Calculated properties

We ran DFT (r2SCAN) on Cd in dilute solid solution in Nb5B6 (Cmmm, No. 65) and found that its solution energy of Cd on the Nb site is 3.08 eV, its solution energy of Cd on the Nb site at saturation is 3.08 eV and its relaxation volume of Cd on the Nb site is 2.4 Å3.